{"compound": "Mg3Zn3Se4Te2", "space_group": "P3m1, trigonal", "method": "HSE06 hybrid DFT", "calculated bandgap [eV]": 1.93}
{"compound": "RuIr", "space_group": "P-3m1, trigonal", "system": "under biaxial strain of -1% in the (0001) plane", "method": "WC", "calculated bandgap [eV]": 0.00}
{"compound": "C10H6Cl2AgI4N2", "space_group": "P-1", "method": "vdW-DF2", "remark": "doubtful: the cells may be in different spin or electronic states, so their differences needn't come from the stated change", "calculated bandgap [eV]": 0.00}
{"compound": "Ta3NbN4", "space_group": "Imm2", "system": "+1% biaxial strain in the (010) plane", "method": "r2SCAN meta-GGA", "calculated bandgap [eV]": 0.00}
{"compound": "MoBr3", "space_group": "Pm-3m, cubic", "method": "DFT-LDA", "remark": "not the ground state", "calculated bandgap [eV]": 0.00}
{"compound": "WCo4Pd4", "space_group": "Cm, monoclinic", "method": "HSE06 hybrid DFT", "calculated bandgap [eV]": 0.00}
{"compound": "Ti2MnF9", "space_group": "P-3m1, trigonal", "method": "HSE06 hybrid DFT", "calculated bandgap [eV]": 0.00}
{"compound": "SiCoGe", "space_group": "Pnma, orthorhombic", "system": "ε_[010] = -2%, uniaxial", "method": "N12", "calculated bandgap [eV]": 0.00}